NbSnS3Se in P3m1, Bi substituting for Sn (next to 6 S), 1 in 6 by optB88-vdW → D(E) averaged from about 0.4 eV below to about 0.4 eV above EF 0.440 states/eV per atom
B19 PtV in Pmma, No. 51 by PBEsol → D(E) averaged from about 0.4 eV below to about 0.4 eV above EF 0.990 states/eV per atom